{"formula": "elementary step BH2Cl* + * → BH2* + Cl* on Ir(111)", "xc": "harmonic transition-state theory on optB88-vdW//rev-vdW-DF2", "remark": "the same calculation in rev-vdW-DF2 missed its lab check on barriers; the barrier may be far too high, as the path may not begin at the reactant's lowest pose; further bonds break past the saddle", "log10 of the forward rate constant in s⁻¹ (200 °C)": 2.3, "log10 of the forward rate constant in s⁻¹ (300 °C)": 4.3, "log10 of the forward rate constant in s⁻¹ (400 °C)": 5.7, "log10 of the backward rate constant in s⁻¹ (300 °C, per site at unit coverages)": 3.4, "log10 of the reaction probability per collision from the gas (300 °C)": 0.0}
{"formula": "surface-bound Br2 on silicon-terminated tetragonal MoSi2(112)", "xc": "r2SCAN+rVV10//rev-vdW-DF2", "remark": "the same calculation in rev-vdW-DF2 missed its lab check on binding energies", "harmonic free energy of adsorption at 10 Pa (200 °C) [eV]": -0.45, "harmonic free energy of adsorption at 10 Pa (300 °C) [eV]": -0.23, "harmonic free energy of adsorption at 10 Pa (400 °C) [eV]": -0.01}
{"formula": "scandium-doped wurtzite GaN (25% of cation sites)", "case": "(0001) film at +2% biaxial strain, one quasi-random Ga36Sc12N48 cell, lowest unconstrained path found for polarization reversal in 48 formula units", "xc": "r2SCAN+rVV10", "volume per cation site (at the transition state) [Å³]": 24.64, "c/a ratio (at the transition state)": 1.538, "theoretical band gap (at the transition state) [eV]": 2.35}
{"formula": "amorphous Si3N4, surface groups: 4.3 NH2/nm² + 4.3 NH/nm²", "case": "inhibitor layer of benzenethiol (bound by PhSH + NH2* → C6H5S* + NH3), 1.16 nm² cell", "xc": "ωB97M-V//r2SCAN+rVV10", "remark": "r2SCAN+rVV10 missed its lab check on layers' densities and losses; one patch of a glass that a learned potential made; the slab has a lower form; this layer may not form", "saturation coverage (until sites run out or further molecules gain over 0.6 eV less than the first) [molecules per nm²]": 3.4}
{"formula": "Si–N bond-breaking reaction between NH3 and Si(NH2)2F-NHSiH3 (silicon nitride in the cluster approximation) under aqueous conditions", "case": "3 further explicit waters, etchant at 1 mol/L, associative path", "xc": "ωB97M-V/C-PCM//B3LYP-D4", "remark": "this method missed its lab check; the vibrations don't confirm a saddle", "Gibbs energy of the first transition state relative to the separated reactants (Si-O forms and H transfer, 25 °C) [kJ/mol]": 54.3}
{"formula": "reaction of TaCl5 with HCOOH to form Ta(HCOO)Cl4 and HCl in the gas phase", "xc": "ωB97X-D3(BJ)", "Ta-Cl distance (reacting bond in the first reactant) [Å]": 2.27, "Ta-Cl Mayer bond order (reacting bond in the first reactant)": 1.22, "Hirshfeld charge on the Ta in the first reactant [e]": 0.61, "H-O distance (reacting bond in the second reactant) [Å]": 0.97, "H-O Mayer bond order (reacting bond in the second reactant)": 0.95}
{"formula": "NbPbS2", "sg": "P6_3/mmc", "case": "r2SCAN structure", "xc": "r2SCAN + spin-orbit coupling", "product ρλ of resistivity and mean free path (constant mean free path, along a) [×10⁻¹⁶ Ω m²]": 17.0, "product ρλ of resistivity and mean free path (constant mean free path, along c) [×10⁻¹⁶ Ω m²]": 52.7, "product ρλ of resistivity and mean free path (constant mean free path, from the conductivity's mean over directions) [×10⁻¹⁶ Ω m²]": 22.0}
{"formula": "adsorbate layer of CH2CHCH2 on CoSi2(111) with Si termination", "case": "1.12 nm² cell", "xc": "rev-vdW-DF2", "work function (0.9 per nm²) [eV]": 4.49, "mean Bader charge per adsorbate (0.9 per nm²) [e]": -0.85, "work function (1.8 per nm²) [eV]": 4.04, "mean Bader charge per adsorbate (1.8 per nm²) [e]": -0.90, "work function (2.7 per nm²) [eV]": 3.85, "mean Bader charge per adsorbate (2.7 per nm²) [e]": -1.06}